the transition state in the aqueous cleavage of the Ge-Si bond of GeH3-SiH3 (a cluster model of SiGe) by acid hydrolysis with H3O⁺ (3 further explicit waters, etchant at 1 mol/L, direct path with no adduct; at this point: Ge-O forms, Ge-Si breaks and 2 H transfers) was studied in ωB97M-V/SMD//B3LYP-D4, where its Wiberg bond index of the Ge–Si bond to the leaving group equals 0.43, its IAO atomic charge at the Ge centre equals 0.58 e, its q_IAO(leaving Si) equals 0.28 e and its bond order (Wiberg) of the nascent Ge–O bond equals 0.29.